HSE06 gives the In vacancy neighboring Ga at the In position (V_In–Ga_In) in c-indium oxide (lowest-energy configuration for each charge state) (remark: not checked against measurements) a lower bound over defect orientations of the formation energy change per unit tensile biaxial strain in the (001) plane, charge -3, Fermi level at VBM of -35 meV/%, a maximum dE_f/dε over defect orientations for biaxial tensile strain in the (001) plane, q = -3, EF at the VBM of -8 meV/%, a rate of change of the formation energy with uniaxial-stress tensile strain along [110], q = -3, Fermi energy at the valence band edge, lowest value over orientations of -48 meV/% and a strain coefficient of the formation energy (tension positive) for uniaxial loading along [110] with free lateral relaxation, most positive over orientations, charge -3, Fermi level at EV of 25 meV/%.
DLPNO-CCSD(T)/CBS//B3LYP-D4 plus ωB97M-V/SMD solvation gives the combined attack of HF and H3O⁺ on an Al(OH)2(H2O)-NHAl(OH)2(H2O) cluster representing AlN with Al–N bond rupture in aqueous medium (with 3 extra waters treated explicitly, 1 mol L⁻¹ preassembled etchant, metal first coordinates the incoming group) (remark: this method missed its lab check; includes the metal's uptake of water; the metal may hold too few waters; forms with a further bridge, which can be much lower, were left out) a Gibbs energy of activation Δ‡G for TS1 measured from the isolated reactants (formation of the Al-F bond, 25 °C) of -42.2 kJ/mol and a relative Gibbs energy of the post-reaction complex (25 °C, separated reactants as zero) of -152.0 kJ/mol.
HSE06 predicts that an N vacancy with added O near the interface of SiO2 on Si3N4 (model 2) (depth in a-Si3N4 = 0.0 Å, relative to interface 1) (remark: one site in one model; its rebonding leaves an atom further out short of a bond; not checked against measurements) has an Eb(O) at constant q = +1 (vs. free O atom, Eb > 0 means bound) of 7.87 eV.
ωB97X-D3(BJ) predicts that the gas-phase ligand exchange ZrHF3 + SiH4 → ZrH2F2 + SiH3F has a new Zr–H bond length in the first product of 1.85 Å, a MBO of the newly formed Zr–H bond in product 1 of 0.96, a net atomic charge of Zr in the first product by Hirshfeld partitioning of 0.87 e, a r_Si–F (new bond in product 2) of 1.61 Å, a Si–F Mayer bond order in the second product (new bond) of 1.06 and a Hirshfeld atomic charge of Si in the second reaction product of 0.43 e.
HSE06 (partly with r2SCAN force constants) + T-matrix and Boltzmann transport gives Pd at the Ga position (Pd_Ga) in beta-gallium oxide in #12 (octahedrally coordinated Ga site, q = +1, defect density 1e20 cm⁻³, without phonon-carrier scattering) (remark: the same calculation in r2SCAN missed its lab check on dopants that give free carriers; the defect's scattering is probably a little low; the longest shear waves are probably too slow) an avg. phonon-defect scattering rate (ΔIFC only, f = 1 THz) of 0.11 ns⁻¹.
HISS gives N at the O position neighboring N at the O position (N_O–N_O) in monoclinic hafnium oxide (first O site 3-coordinate by Hf, mean 2.08 Å, second O site 3-coordinate by Hf, mean 2.08 Å, spin-only moments 2 μB (charge +2) and 1 μB (charge +1)) (remark: the spin is unsure; such values missed their lab check) a free-to-bound emission linewidth at 0 K (electron capture in charge state +2) of 0.57 eV.
r2SCAN+rVV10 + harmonic transition-state theory on rescaled r2SCAN geometries and vibrations predicts that F migration by the interstitial mechanism in NiSi2 in Fm-3m (remark: not checked against measurements; most of the impurity would be trapped at vacancies, so a measured diffusivity would be lower) has a log₁₀[D(100 °C)/(m² s⁻¹)] of -19.8, a log₁₀[D(400 °C)/(m² s⁻¹)] of -13.8, a log₁₀[D(800 °C)/(m² s⁻¹)] of -10.9, an activation energy for diffusion from the Arrhenius slope at 400 °C of 1.01 eV and a log10 of the diffusion pre-exponential factor D0 (m²/s) at 400 °C of -6.2.
r2SCAN predicts that interstitial N (N_i) diffusion in titanium carbide in #225 (kick-out ground state N_C, highest-energy saddle point of three-dimensional diffusion, 1 C nearest neighbours) has a d_min(N-C) of 1.37 Å, a d(N–nearest ideal C site) of 1.47 Å and a jump length λ of the nitrogen atom of 1.53 Å.
r2SCAN molecular dynamics predicts that the recoil ejection of GeF from the surface of initially clean Ge(100)-p(2×2) (asymmetric dimers) with 12.5 F/nm² added (outward normal recoil direction for the entire GeF unit, held by 2 Ge-Ge and 2 Ge-F bonds to the surface, Ge 1.73 Å below the uppermost atom, 1.28 nm² slab at 0 K) (remark: not checked against measurements) has an estimated kinetic energy of outward center-of-mass motion of escaped GeF for a recoil of 5.754 eV of 0.31 eV and an estimated kinetic energy of outward center-of-mass motion of escaped GeF for a recoil of 7.506 eV of 2.08 eV.
r2SCAN+rVV10 gives Ga_Mo in free-standing monolayer 2H-MoSe2 a stable charge state at midgap Fermi level of 0.00 e.
PBEsol on r2SCAN geometries gives an extra Sn atom in amorphous TaN (relaxed from the largest voids, mean over sites) (remark: the same calculation in r2SCAN missed its lab check; a learned potential made the glass; the glass settled further at some sites; an estimate, as the glass settled further at some sites; single hops understate the barrier to diffusion) a saddle-point solution energy of the lowest-barrier hop vs. bulk Sn of 4.25 eV.
HSE06 gives interstitial H near the HfO2/In-terminated InP(001) interface (6.2 Å into the InP from interface 2, the lower cation-terminated (001) face of InP against HfO2, bonded to 1 P at charge +1, bonded to 1 In at charge -1) (remark: one site in one model; its depth differs with its charge; this method missed its lab check; includes rebonding) a mass-weighted displacement ΔQ between charge states +1 and -1 of 12.7 amu^½ Å.
DD-r2SCAN + one-dimensional multiphonon theory with HSE06 coupling gives the Se vacancy (V_Se) in 2H-tungsten diselenide (M_tot = 0 μ_B at q = 0, M_tot = 1 μ_B at q = -1) (remark: from an extrapolated curve; such values missed their lab check badly, and real capture can be far faster) a direct non-radiative multiphonon capture cross-section for electrons at 300 K, defect initially in charge state 0 of 2.9e-16 cm².
RPBE//rev-vdW-DF2 predicts that the reaction Sc(Me-amd)Cp2* → Sc(cyclo[CCHCHCHCH])(Me-amd)(Cp)* + H* on Al/Sc-terminated Al3Sc(111) precovered with 15.3 Al per nm² (2.03 nm² cell, Me-amd: N,N'-dimethylacetamidinate) (remark: the surface itself rearranges; the layer rearranges into a higher form than its reference, and a lower one may exist; the barrier may be too low, as DFT didn't follow the whole path; only an estimate, as no saddle converged) has an Ea,app (from the gas-phase reactant) of 1.43 eV.
r2SCAN predicts that a Ga atom (bonded to 4 O; 3.99 Å from the defect) at an O vacancy with one H 2.8 Å away (charge -1; as H on metal; the missing O was bonded to 2 Ga and 2 Zn; the metals nearest to the vacant site are Ga at 1.5 Å, Ga at 1.6 Å, Zn at 2.5 Å, Zn at 2.8 Å and Ga at 3.6 Å) in amorphous InGaZnO4 with a low mass density of 5.24 g cm⁻³ (remark: such values missed their lab check; a learned potential made the glass; metals trap two of the electrons, and in HSE06 such forms are almost never as stable as charge +1) has a ⁷¹Ga NMR quadrupolar coupling parameter C_Q of 20.3 MHz and an electric-field-gradient (EFG) asymmetry η of 0.75.
HISS predicts that an interstitial O atom neighboring antisite Si on the C sublattice (O_i–Si_C) in 4H-silicon carbide (C(h) site, total magnetization 1 μ_B (q = -1) and 0 μ_B (q = -2)) (remark: one charge is never the lowest (negative U); such values missed their lab check) has a vertical PL energy, conduction band electron captured by the defect at q = -1 of 0.16 eV, a vertical absorption energy for exciting an electron from the defect at charge -2 to the conduction band of 1.92 eV, a vertical optical emission energy, defect to valence band, charge -2 before capture of 1.76 eV and a vertical valence-band-to-defect transition energy, initial charge -1 of 3.52 eV.